Simulation summary

rhombohedral C₂PCl₉ (space group R-3m, No. 166) / r2SCAN+rVV10 / m_e* in the ab plane: 1.7 m₀ / electron effective mass m_e* along the c direction: 3.1 m₀